Calculated properties

aqueous [MoO3Cl]⁻, tetrahedral, singlet by B3LYP-D4/C-PCM with 12 explicit outer waters => average first-shell Mo–Cl distance 2.311 Å, mean Mo=O distance 1.730 Å, number of solute–outer water hydrogen bonds with the solute as donor 0.00, number of H-bonds accepted by the solute from the outer waters 6
[MoCl4(H2O)2]⁰(aq), triplet state, octahedral geometry by B3LYP-D4/C-PCM with 12 explicit outer waters => average first-shell Mo–Cl distance 2.383 Å, ⟨r(Mo–OH2)⟩ 2.083 Å, number of solute–outer water hydrogen bonds with the solute as donor 4, number of H-bonds accepted by the solute from the outer waters 2